Calculated properties

Formula & Space group & Method & Result \\
\hline
Co8Al & I4/mmm & DFT (r2SCAN) & ħω_p (intraband, unscreened) 5.43 eV; smallest principal Drude plasma energy ħω_p 5.08 eV; lowest volume plasmon energy Ep 12.95 eV; plasmonic FOM (−Re ε/Im ε) at 633 nm 0.45; solar absorptance αs (opaque) 31 %; luminous transmittance T_lum for a 10 nm thin film 21 % \\
Fr2PuTe3 & C2/m & r²SCAN+rVV10 & mean Bader atomic volume of francium 46.0 Å3; mean Bader atomic volume of plutonium 23.3 Å3; mean Bader atomic volume of tellurium 51.7 Å3 \\
YPTeSe3 & P-1 & r²SCAN+rVV10 & electric field gradient (EFG) Vzz at yttrium nuclei -4.16 ×10²¹ V/m²; η of the EFG at Y 0.76; electric field gradient (EFG) Vzz at phosphorus nuclei -1.30 ×10²¹ V/m²; η of the EFG at P 0.28; electric field gradient (EFG) Vzz at tellurium nuclei 69.7 ×10²¹ V/m²; η of the EFG at Te 0.07 \\
Na3Pm2HoSe6 & C2/m & r²SCAN+rVV10 & energy separation between the two highest valence bands 0.00 eV \\